First-principles data

With r2SCAN meta-GGA, we obtain for orthorhombic LiRh2OsO6 (Pmn2_1, No. 31) a ΔHf of -1.16 eV atom⁻¹.

Calculations on monoclinic MoMnP (P2_1/m, No. 11) with r2SCAN meta-GGA yield a ΔHf of -0.46 eV atom⁻¹.

Calculations on Ca2MnN3 (C2/c) with DFT (PBE) yield a theoretical smallest direct gap of 0.76 eV.

With r2SCAN meta-GGA, we obtain for trigonal Li2MgRuH6 (P-31m, No. 162) a ΔHf of -0.44 eV atom⁻¹.

With r²SCAN0, we obtain for tetragonal BOF (I4mm, No. 107) a theoretical band gap of 10.10 eV.

With r²SCAN+rVV10, we obtain for tetragonal P4N4Cl8 (I-4, No. 82) a ΔHf of -0.76 eV atom⁻¹. Experimentally, P3N3Cl6 (Pnma) has a formation enthalpy of -194.1 kcal/mol (298 K).

Calculations on monoclinic Li3Ca4Zn5 (Pm, No. 6) with r2SCAN meta-GGA yield a theoretical band gap of 0.00 eV.

With DFT (PBE), we obtain for monoclinic NaB2F7 (C2, No. 5) a ΔHf of -2.89 eV atom⁻¹.

Calculations on tetragonal Sr3La2Al2O9 (I4/mmm, No. 139) with r2SCAN meta-GGA yield a ΔHf of -3.39 eV atom⁻¹.

Calculations on YAlO3 (R-3c) with r2SCAN meta-GGA yield a theoretical smallest direct gap of 5.71 eV.

With r2SCAN meta-GGA, we obtain for rhombohedral Sc2Ni2GeTe (R-3m, No. 166) a mass per unit volume of 6.32 g cm⁻³, a cohesive energy (E_coh) of 4.77 eV atom⁻¹ and a D(EF) of 0.526 per eV per atom.

With r²SCAN+rVV10, we obtain for Ag2AuSbTe3 (Cc) a modulus of elasticity in shear of 12 GPa and a modulus of elasticity of 32 GPa.

With r²SCAN+U+rVV10, we obtain for monoclinic TlCrCl3 (P2_1/c, No. 14) a net magnetization of 0.00 μB/atom.

With HSE06 hybrid DFT, we obtain for Hg3Te2Se (C2) a theoretical smallest direct gap of 1.15 eV.

Calculations on tetragonal Li3Si (P4_2/mnm, No. 136) with DFT (PBE) yield a theoretical band gap of 0.00 eV.

Calculations on VCrSi4 (P4/mmm) with r2SCAN meta-GGA yield an incompressibility of 200 GPa.

With r²SCAN+U, we obtain for Co3TiO5 (C2/m) a ΔHf of -1.91 eV atom⁻¹.

With r2SCAN meta-GGA, we obtain for tetragonal SrCdBi2 (I4/mmm, No. 139) a ΔHf of -0.58 eV atom⁻¹.

With DFT (PBE), we obtain for rhombohedral Zr2GeTe2 (R-3m, No. 166) a mean atomic volume of 26.7 A^3/atom.

Calculations on trigonal LiCuI2 (P3m1, No. 156) with r²SCAN+rVV10 yield an incompressibility of 28 GPa.

Calculations on orthorhombic Tm3Pt4Ge4 (Immm, No. 71) with DFT (PBE) yield a mass per unit volume of 12.86 g cm⁻³, an energy above the convex hull of competing phases of 47 meV per atom and a D(EF) of 0.38 per eV per atom.

With PBEsol+DMFT at 600 K with a fixed double counting, we obtain for rhombohedral Ni3Cu (R-3m, No. 166) (double counting: fixed, kelvin: 600) a magnetic-ion contribution to the states at the poorer edge of the DMFT gap (0 if there is no gap or a wide band sets it) of 0.0 %.

Calculations on tetragonal MgMn2Ni4Al (P4/mmm, No. 123) with r2SCAN meta-GGA yield a spontaneous magnetization of 1.18 T, an abs((N_↑ − N_↓)/(N_↑ + N_↓)) at EF of 38 % and an energy of the lowest non-ferromagnetic order relative to the ferromagnetic state of 70 meV per magnetic atom.

Calculations on EuWC2 (Pnma) with r2SCAN meta-GGA yield an incompressibility of 143 GPa.